Calculations on a sheet of PtInF6 (C2/m) (2 layers) with PBEsol yield a work function of 6.34 eV.

Calculations on a (11-20)-oriented surface of rhombohedral ordered Cd0.4Zn0.6S0.6Se0.4 (R3m) (thickness t = 4.0 Å) with r²SCAN yield an electron affinity of 3.50 eV.